DFT results

At the r²SCAN level, Ta_Ag at the (111) intrinsic stacking fault in cubic Ag in Fm-3m (remark: this method missed its lab check) shows a Δγ per 1% of sites (dilute random solution estimate) of 4.1 mJ/m².
At the r²SCAN level, Pd on Cu's site at the coherent twin boundary on (111) in Cu in Fm-3m (remark: this method missed its lab check) shows a Δγ per 1% of sites (dilute random solution estimate) of 0.4 mJ/m².
At the r2SCAN (VASP) level, Ca_Ru at the (111) intrinsic stacking fault in cubic Ru in Fm-3m (remark: this method missed its lab check; the reference site may not be converged) shows a Δγ per 1% of sites (dilute random solution estimate) of 28.0 mJ/m².
According to r²SCAN, substitutional P solute on the Ir site at a coherent (111) twin boundary in cubic Ir in Fm-3m (remark: this method missed its lab check; a lower structure may be missing) has a Δγ per 1% of sites (dilute random solution estimate) of -8.8 mJ/m².